Simulation summary

Formula, Symmetry, Case, Theory, Remark, Result
tin silicate model compound SiF3-OSn(OH)3 undergoing Si–O cleavage by OH⁻ in aqueous medium, -, "microsolvated by 3 extra waters, 1 mol/L etchant, associative route", r2SCAN-D4/SMD//B3LYP-D4, "this method missed its lab check; in ωB97M-V/SMD it lies below a neighboring minimum, so is no barrier from that side; includes the metal's uptake of water; the metal may hold too few waters; forms with a further bridge, which can be much lower, were left out", G(TS4) − G(separated reactants) for H transfer at 25 °C -117.2 kJ/mol
"wurtzite ZnO(10-10), hydroxylated with 3.0 nm⁻² terminal OH, 3.0 nm⁻² bridging OH and 3.0 nm⁻² H2O", -, "reaction O-H* + BCl3 → O-BCl2* + HCl (first ligand exchange), periodic surface cell, 1.34 nm²", r2SCAN+rVV10, not checked against measurements, "energy of the separated products relative to the separated reactants, at the best site found -1.33 eV"
"In-Ga-Zn oxide (amorphous, 3:1:2 metal atomic ratio)", -, hydroxyl's H at interstitial H (charge -1; with two electrons trapped on metals), r2SCAN, "such values missed their lab check, which had only other elements; a learned potential made the glass; most sites may ionize in a larger cell; some sites aren't minima in HSE06; some sites include a lasting rearrangement of the glass; most sites are probably less stable than at charge +1", "size of the quadrupole coupling C_Q of ²H (mean over the 3 sites where its O is bonded to 1 In, 1 Ga and 1 Zn) 0.236 MHz; avg. absolute ²H QCC (C_Q, 3 sites, attached O bonded to 1 In + 2 Zn) 0.251 MHz"
"initially bare CoSi2(111), ending in a Si-Co-Si trilayer, after adsorbing 16.4 Br per nm²", -, 1.10 nm² cell, r2SCAN+rVV10, "a rebuilt layer, which a real surface needn't reach; r2SCAN+rVV10's magnetism here may be an artefact", number of broken back bonds per cell 18
SnS-type monolayer Sn2SSe with Sn and S in the upper half and Sn and Se in the lower half, -, "homogeneous switching at fixed cell, TS geometry", r2SCAN+rVV10, not checked against measurements, shortest Sn-S bond distance (Sn coordination number 5) 2.55 Å; d_max(Sn–S) for 5-coordinated Sn 3.27 Å; shortest Sn-Se bond distance (Sn coordination number 5) 2.66 Å; d_max(Sn–Se) for 5-coordinated Sn 3.11 Å
"In-Ga-Zn oxide (amorphous, 2:1:2 metal atomic ratio)", -, "Ga atom (bonded to 5 O; 2.55 Å from the defect) at interstitial H (charge +1; as a hydroxyl; nearest metals Zn at 2.5 Å, Zn at 2.5 Å, Ga at 2.5 Å, In at 2.7 Å and In at 3.2 Å)", LAK on r2SCAN geometries, such values missed their lab check; a learned potential made the glass, ⁷¹Ga quadrupole coupling constant (C_Q) 23.0 MHz
H interstitial near the amorphous HfO2/amorphous Al2O3 interface, -, "depth of 1.0 Å in amorphous Al2O3 from interface 1, 1 O neighbor(s) in charge state +1, 1 Al and 1 Hf neighbor(s) in charge state -1", TASK, "one site in one model; a metastable level in HSE06; the H stays a proton, with its electrons on the stack's own atoms; the same calculation in HSE06 missed its lab check", "Et − Ev (+1/0), a-HfO2 4.85 eV; Et − Ev (0/-1), a-HfO2 1.32 eV"
wurtzite AlN, P63mc, "Ga on Al's site next to interstitial N, charge +3, atom: Ga with 3 N at 1.86 to 1.87 Å, part of the defect", HSE06 ΔSCF on r2SCAN geometries, "such values missed their lab check, which had only other elements", Ga 2p XPS chemical shift vs. Ga on the Al site (q = 0) 2.39 eV
interstitial O near the interface of amorphous HfO2 on amorphous InGaZn4O7, -, "0.5 Å into the amorphous InGaZn4O7 from interface 1, bonded to 2 O at charge +2, bonded to 2 Hf + 1 Zn at charge -2", r2SCAN, one site in one model; the glass itself may hold the carrier; the defect moves or rebonds away from this site; its depth differs with its charge; the same calculation in HSE06 missed its lab check, "Et − Ev (+2/0), a-InGaZn4O7 0.11 eV"
Pt2Al3, P-3m1, -, PBEsol on rescaled r2SCAN geometries, not checked against measurements, bulk ballistic G/A along [10-10] (T = 300 K) 0.486 ×10¹⁵ S/m²
amorphous Ga-Zn mixed oxide with a molar Ga-to-Zn ratio of 2:1, -, "O atom (bonded to 2 Ga and 1 Zn; 3.90 Å from the defect) at interstitial H (charge -1; as a hydroxyl; nearest metals Ga at 2.4 Å, Ga at 2.4 Å, Ga at 2.6 Å, Ga at 2.9 Å and Ga at 3.0 Å)", HSE06 on r2SCAN geometries, such values missed their lab check; a learned potential made the glass; metals trap two of the electrons; includes a lasting rearrangement of the glass, ¹⁷O quadrupole coupling C_Q (eQV_zz/h) 5.86 MHz
formation of Al(CH3CH(CH2)CH3)3Cl* and NiCl* from Al(CH3CH(CH2)CH3)3* and NiCl2* on the Al termination of Ni2Al3(10-11), -, -, harmonic transition-state theory on optB88-vdW//rev-vdW-DF2, "the same calculation in rev-vdW-DF2 missed its lab check on barriers; the barrier may be far too high, as the path may not begin at the reactant's lowest pose; only an estimate, as no saddle converged", log10 of the forward rate constant in site⁻¹ s⁻¹ at 200 °C and unit coverages 6.8; log10 of the forward rate constant in site⁻¹ s⁻¹ at 300 °C and unit coverages 7.7; log10 of the forward rate constant in site⁻¹ s⁻¹ at 400 °C and unit coverages 8.4; base-10 logarithm of the per-site reverse rate constant in s⁻¹ at 300 °C and unit coverages 6.8
bond scission in Ir(CH2CHCH2)3* to give Ir(CH2CHCH2)2* and CH2CHCH2* on Ir(111) with a pre-existing NH adlayer of density 5.6 nm⁻², -, cell cross-section 1.61 nm^2, harmonic transition-state theory on RPBE//rev-vdW-DF2, "the layer has a lower arrangement that the search missed; the search may have missed a lower arrangement of the layer; any barrier to entering the layer is left out; no saddle, and the path may rise further; may be too fast, as any rise to the separated fragments isn't counted", "common logarithm of the reaction probability per surface collision from the gas phase at 300 °C, layer blocking not included -20.2"
the first intermediate in the aqueous cleavage of the B-O bond of B(OH)F-OSi(OH)3 (a cluster model of borosilicate glass) by water (helped by NH3), -, "3 further explicit waters, etchant at 1 mol/L, associative path; at this point: adduct", B3LYP-D4/C-PCM, -, B–O(leaving group) distance 1.435 Å
InAs, F-43m, "tensile axis ∥ [211], all other σij = 0", r2SCAN, -, elastic strain energy per atom under a tensile strain of 15% 134.9 meV atom⁻¹; elastic strain energy per atom under a tensile strain of 17.5% 175.9 meV atom⁻¹; elastic strain energy per atom under a tensile strain of 20% 218.4 meV atom⁻¹; elastic strain energy per atom under a tensile strain of 21.2% 239.6 meV atom⁻¹; elastic strain energy per atom under a tensile strain of 22.5% 260.3 meV atom⁻¹
"Sc/Cl co-substituted polar orthorhombic Hf0.5Zr0.5O2, Sc at 6.25% of the cation sublattice and Cl at 3.12% of the anion sublattice", -, "fully relaxed, single Hf15Zr15Sc2O62Cl2 SQS", r2SCAN+rVV10, -, "⟨ε^S⟩, static relative permittivity 23.5; κ along the long axis a (static, fixed strain) 20.7; ε22(0), electronic plus ionic, at fixed strain 24.6; clamped static relative permittivity along the polar axis c 25.3"
bulk diffusion of B in Rh, -, -, r2SCAN, this method missed its lab check, excess energy of B on a substitutional site over the most favorable B configuration there 1.23 eV; energy penalty for interstitial occupancy by B relative to its most stable state there 0.00 eV
NiSi, Pnma, "H-O pair (interstitial H and O off-centre on a vacant Ni site), MnP structure type, 96 lattice sites, pair separation 2.68 Å, no common host nearest neighbours, H with 3 Ni and 1 Si nearest neighbours, O with 3 Si nearest neighbours", r2SCAN, not checked against measurements; may include binding to the vacancy beside O, "E_bind (> 0 attractive, < 0 repulsive) 0.029 eV"
"free-standing (011)-oriented film of polar orthorhombic HfO2 (Pmn21, 5 cation layers thick)", -, "indexed on a 3.4 × 5.1 × 3.8 Å cell, at -1.5% biaxial strain, bare, faces named by its polarization as cut", r2SCAN+rVV10, not checked against measurements, relative energy of the identically strained bulk counterpart (unstrained monoclinic P21/c bulk taken as zero) 128.8 meV per cation
reaction Ru(tmm)(CO)3* → Ru(CO)3* + tmm* on Al-terminated RuAl(100) precovered with 14.9 Al per nm², -, "1.61 nm² cell, tmm: trimethylenemethane", harmonic transition-state theory on RPBE//rev-vdW-DF2, "the barrier may be far too high, as the path may not begin at the reactant's lowest pose; the surface itself rearranges; the layer is metastable; the path may rise further; only an estimate, as no saddle converged; may be too fast, as any rise to the separated fragments isn't counted", log10 of the reaction probability per incident gas molecule at 300 °C -16.9
reorganized amorphous Si3N4 network with fluorine and NH present, -, "one impact of a neutral 25 eV Cl atom, impinging normally, impact parameters 1.77 Å (H, 0.7 Å above the top) and 1.30 Å (N, at the top), slab 0 K", r2SCAN, "not checked against measurements; a longer run might end differently; one trajectory, not a mean; a learned potential made the glass", "residual energy change of the relaxed slab with the Cl and everything it emitted, at rest, versus the pristine slab and the isolated projectile -0.82 eV"
"Si0.5Ge0.5(100)-(2×1), with one H on each dimer atom", -, "etch step H(g) → H (on the site's neighbour Si), with none of the surface's bonds parted (the first reaction of H• near the Si-Si back bond of (*Si)2SiH2; once the site has reacted with 1 H2), near the site: one Si that starts bonded to Si at 2.35, Si at 2.36, Si at 2.39 and Ge at 2.41 Å, 1.22 nm² cell", HSE06-D3(BJ)//r2SCAN+rVV10 with a ωB97M-V cluster correction, not checked against measurements; one random arrangement of the alloy, ΔE (separated reactants → product) -0.59 eV
wurtzite-structure ZnO with 4.17% of its cation sites occupied by Mn, -, "fully relaxed, single Zn46Mn2O48 SQS", HSE06, not checked against measurements, electromechanical coupling coefficient k_t² 7.2 %
Ni(CH2CHCH2)2 adsorbed on the mixed aluminum/nickel-terminated (110) face of NiAl already carrying 12.8 aluminum adatoms per square nanometer, -, cell cross-section 0.94 nm^2, r2SCAN+rVV10//rev-vdW-DF2, the same calculation in rev-vdW-DF2 missed its lab check on clean surfaces; the surface itself rearranges; it binds differently on the clean surface, shift in adsorption energy vs. the clean surface (positive if weaker) -0.95 eV